| formula | system | theory | remark | result |
|---|---|---|---|---|
| vacancy-compensated Na-doped wurtzite Zn0.67Mg0.33O (Na on 4.17% of cation sites, vacancies on 2.08% of O sites) | single-domain, fully relaxed Zn30Mg16Na2O47 supercell, one special quasi-random structure | HSE06 | not checked against measurements | piezoelectric coefficient e33 1.38 C m⁻²; piezoelectric coefficient e31 -0.53 C m⁻²; piezoelectric coefficient e15 -0.40 C m⁻²; substrate-clamped piezoelectric coefficient (e31,f) -1.26 C m⁻² |
| amorphous In2O3 | O atom (bonded to 3 In; to 4 In without the defect; 3.74 Å from the defect) at interstitial H (charge -1; as a hydroxyl; nearest metals In at 2.6 Å, In at 2.7 Å, In at 2.8 Å, In at 2.9 Å and In at 2.9 Å) | r2SCAN | such values missed their lab check; a learned potential made the glass; it may ionize in a larger cell; metals trap two of the electrons, and in HSE06 such forms are almost never as stable as charge +1; includes a lasting rearrangement of the glass | ¹⁷O quadrupole coupling constant (C_Q) 2.65 MHz; quadrupolar asymmetry 0.66 |
| Si dangling bond bonded to two C atoms and one N atom near the interface between nitrided SiO2 and 4H-SiC(11-20) | 0.6 Å into the 4H-SiC from interface 1, total charge 0, reaction: Si• + NH3 → Si-NH2 + H | HSE06 | one path at one site in one model; the bonds that change differ from those named; not checked against measurements | forward reaction barrier 1.37 eV; reverse barrier 0.25 eV; reaction energy 1.12 eV |
| the reaction CH3CH2OH* → CH3CHOH* + H* on Mo(110) precovered with 5.3 Br per nm² | 1.12 nm² cell | r2SCAN+rVV10//rev-vdW-DF2 | the same calculation in rev-vdW-DF2 missed its lab check on clean surfaces' barriers; the barrier may be too high, as the path starts above the reactants' lowest state; the layer rearranges into a higher form than its reference, and a lower one may exist | change in apparent activation energy relative to the clean surface, both measured from the gas phase 0.46 eV |